DFT results

Calculations on a vacancy on the oxygen sublattice (V_O) in Dy2OS2 [P2_1/c] with DD-RSH-CAM (remark: further charges may be stable; 4f levels left out) yield a (+1/+2) defect level above the top of the valence band of 2.06 eV, a (+1/+2) defect level below the bottom of the conduction band of 1.90 eV, a (0/+1) defect level above the top of the valence band of 2.83 eV and a (0/+1) defect level below the bottom of the conduction band of 1.13 eV.

With r²SCAN, we obtain for IrSb(0001) [P6_3/mmc] (Sb-terminated, with Ir beneath) a work function φ of 4.77 eV.

As measured, HfB2 (P6/mmm) has a work function of 3.6 eV (298 K). Calculations on AlB2-type hafnium diboride(10-11) (B-terminated, with Hf beneath) with r²SCAN yield a work function φ of 4.28 eV.

With r²SCAN, we obtain for the (010) surface of YMg5Rh [Cmcm] (ending in 2 Mg over 2 Mg and Y) a work function φ of 3.49 eV.

Calculations on the dilute limit of Si doping in ε-Cu3Sn [Pmmn] with r²SCAN (remark: it replaces Sn; with a chemical potential of 0.0 eV for the replaced atom) yield a heat of solution with respect to the pure elemental solute of -0.04 eV.

With r2SCAN with HSE06 band edges, we obtain for a vacancy on the copper sublattice (V_Cu) in CuInW2O8 [C2/c] (growth conditions giving the lowest defect formation energy) a midgap formation energy of -0.29 eV.

With r2SCAN with HSE06 band edges, we obtain for a nitrogen substitutional on oxygen (N_O) in Li3NbO4 (lithium orthoniobate) [I-43m] (8c site (0.11, 0.11, 0.11)) (remark: further charges may be stable) a (+2/+3) defect level above the top of the valence band of 1.45 eV, a (+2/+3) defect level below the bottom of the conduction band of 4.06 eV, a (0/+2) defect level above the top of the valence band of 1.58 eV, a (0/+2) defect level below the bottom of the conduction band of 3.93 eV, a (-1/0) defect level above the top of the valence band of 2.02 eV and a (-1/0) defect level below the bottom of the conduction band of 3.50 eV.

Calculations on the hydrogen–fluorine complex (H_i–F_O) in InGaZnO4 (IGZO) [P2/m] (modeled as an ordered alloy) with HSE06 yield a net magnetic moment of the defect with charge +2 of 0 Bohr magnetons.

Calculations on Li on Zn's site in ZnBe2S3 [Fdd2] (in the growth that favours it most) with r2SCAN with HSE06 band edges (remark: further charges may be stable) yield a defect formation energy at the valence band maximum (q = +1) of 1.40 eV, a defect formation energy at the valence band maximum (q = 0) of 1.24 eV and a defect formation energy at the valence band maximum (q = -1) of 1.80 eV.

With r2SCAN+rVV10 with HSE06 band edges, we obtain for a carbon substitutional on antimony (C_Sb) in CdSnSbP [Cc] (growth conditions giving the lowest defect formation energy) a defect formation energy at the valence band maximum (q = 0) of 3.42 eV and a defect formation energy at the valence band maximum (q = -1) of 3.44 eV.

With r²SCAN, we obtain for the (10-11) surface of Mo6SbS8 [R-3] (ending in S over MoS and, on the other side, ending in Sb over S) a γ_avg of 0.44 J m⁻² and an average tensile surface stress (τ_11 + τ_22)/2 of -0.5 N/m.

With r2SCAN with HSE06 band edges, we obtain for O vacancy in La3Mo4O16F [P-1] (site 2i at 0.45 0.83 0.0, in the growth that favours it most) (remark: further charges may be stable) a defect formation energy at the valence band maximum (q = +2) of -4.88 eV, a defect formation energy at the valence band maximum (q = +1) of -1.48 eV and a defect formation energy at the valence band maximum (q = 0) of 2.11 eV.

With r2SCAN with HSE06 band edges, we obtain for a strontium-on-platinum antisite defect (Sr_Pt) in Sr8PtSi2O14 [C2] (growth conditions giving the lowest defect formation energy) (remark: further charges may be stable) a midgap formation energy of 2.53 eV.

With r2SCAN with HSE06 band edges, we obtain for interstitial hydrogen (H_i) in ferroelectric lithium tantalate [R3c] (growth conditions giving the lowest defect formation energy) a defect formation energy at the valence band maximum (q = +1) of -2.52 eV and a defect formation energy at the valence band maximum (q = -1) of 6.63 eV.

Calculations on YCu6O8 [Fm-3m] with r²SCAN yield an atomic volume of 13.1 Å³/atom.

Calculations on the nitrogen–chlorine complex (N_O–Cl_O) in monoclinic zirconium oxide [P2_1/c] with HSE06 (remark: Cl_O–N_O(+6) may not be converged; the host may rearrange around Cl_O(+3)) yield a pairing energy for Fermi level at the host's own trapped hole's level (positive means attraction) of -0.71 eV.

Calculations on a vacancy on the oxygen sublattice (V_O) in Al4CO4 (aluminum tetraoxycarbide) [Cmc2_1] (under growth conditions most conducive to the defect, on the 4a site at (0, 0.2, 0.84)) with r2SCAN with HSE06 band edges yield a midgap formation energy of 1.41 eV.

With r²SCAN, we obtain for skutterudite iridium triarsenide(110) (terminated by a half layer of As, with 2 As beneath) a work function φ of 4.88 eV.

Calculations on a fluorine substitutional on sulfur (F_S) in Cd3SeS2 [Fdd2] (site at 0 0 0.63, multiplicity 8, Wyckoff letter a) with HSE06 yield a (0/+1) defect level above the top of the valence band of 1.87 eV and a (0/+1) defect level below the bottom of the conduction band of 0.02 eV.

With HSE06, we obtain for a fluorine substitutional on oxygen (F_O) in polar orthorhombic hafnium dioxide [Pca2_1] a net magnetic moment of the defect with charge +1 of 0 Bohr magnetons and a net magnetic moment of the defect with charge -1 of 0 Bohr magnetons.

With r²SCAN, we obtain for a neutral vacancy on the calcium sublattice (V_Ca) in gittinsite (CaZrSi2O7) (calcium-rich environment) a formation energy E_f of 11.33 eV.

Calculations on a (211)-oriented surface of CuBC4N4 (copper(I) tetracyanoborate) [P-43m] (N-terminated, with C (out of 3 C) and N beneath, from the bulk band edges) with HSE06 yield an electron affinity of 3.65 eV.

With r2SCAN+rVV10 with HSE06 band edges, we obtain for a vacancy on the phosphorus sublattice (V_P) in Sr3AlP3 [Cmce] (16g site at (0.16, 0.2, 0.62), under growth conditions most favorable to the defect) (remark: further charges may be stable) a midgap formation energy of 0.73 eV.

With r2SCAN+rVV10, we obtain for an electron trapped by its own lattice distortion in Cs2Te3 [Cmc2_1] (remark: no self-trapped carrier was found) a stabilisation energy of the self-trapped state of 0.00 eV.